DFT results

Q: What does GGA-PBEsol give for Ca2RhZnO6 (C2/m, monoclinic) (at a pressure of 10 GPa)?
A: The reflectance at 589 nm is 18.62 %, the refractive index at a wavelength of 589 nm is 1.661, the k at 589 nm is 1.041, the refractive index at a wavelength of 193 nm is 1.621 and the k at 193 nm is 0.694.

Q: What does M08-HX give for SrZrN2 (R-3m, rhombohedral)?
A: The calculated energy gap is 3.38 eV.